Computed values

We ran HSE06 on r2SCAN geometries on an O atom (bonded to 1 Ga and 3 Zn; to 1 Ga and 2 Zn without the defect; 3.77 Å from the defect) at interstitial H (charge +1; as a hydroxyl; nearest metals Ga at 2.4 Å, Zn at 2.5 Å, In at 2.9 Å, Zn at 2.9 Å and Zn at 3.0 Å) in amorphous InGaZnO4 of low density (5.24 g/cm³) (remark: such values missed their lab check; a learned potential made the glass; includes a lasting rearrangement of the glass) and found that its quadrupole coupling C_Q of ¹⁷O is -4.59 MHz.